Calculated properties

hybrid DFT (HSE06) run on Cr₂Ag₂SbS₆ (010) surface in C2/m, film 16.1 angstroms in thickness finished: average nearest-neighbor distance ⟨d_NN⟩ = 2.366 angstrom, slab thickness d between the centres of the outermost atoms = 14.78 angstrom, shortest interatomic contact = 2.246 angstrom
DFT (r2SCAN) run on In4GaP2As3 in C2, (100) surface, 4.7 Å film finished: average nearest-neighbor distance ⟨d_NN⟩ = 2.472 angstrom, slab thickness d between the centres of the outermost atoms = 4.135 angstrom, shortest interatomic contact = 2.300 angstrom